| compound | symmetry | functional | shear modulus [GPa] | Young's modulus [GPa] |
|---|---|---|---|---|
| rhombohedral Sc4MgFe2Ni | R3m, rhombohedral | r²SCAN | 26 | 70 |
| tetragonal Mn6Cu2Ga | I4/mmm, tetragonal | r²SCAN | 54 | 136 |
| tetragonal Ti5VCrBi | P4/mmm, tetragonal | r²SCAN | 28 | 76 |
| triclinic TiMn3Si8B48 | P1, triclinic | r²SCAN | 142 | 335 |
| triclinic Li2Ag5F12 | P-1, triclinic | r²SCAN | 18 | 47 |
| monoclinic Fe2O(PO4) | C2/c, monoclinic | r2SCAN+U | 69 | 183 |
| KYO2 | R-3m | r2SCAN+rVV10 | 57 | 141 |
| cubic Y2MgO4 | Fd-3m, cubic | r²SCAN | 67 | 170 |
| monoclinic TiVN2 | P2/c, monoclinic | r²SCAN | 186 | 452 |
| orthorhombic CuZnO2 | Pnnm, orthorhombic | r2SCAN+U | 27 | 74 |
| MgV4O10 | P-1 | r2SCAN+U | 51 | 125 |
| tetragonal ScCoPt2 | I4/mmm, tetragonal | r²SCAN | 75 | 198 |
| KNbF6 | Fm-3m | r²SCAN | 5 | 15 |
| tetragonal BaY2S4 | P-4m2, tetragonal | r2SCAN+rVV10 | 42 | 107 |
| AsTeCl | P63mc | r2SCAN+rVV10 | 17 | 43 |
| Sc3Pt3SiP2 | P-62m | r²SCAN | 70 | 185 |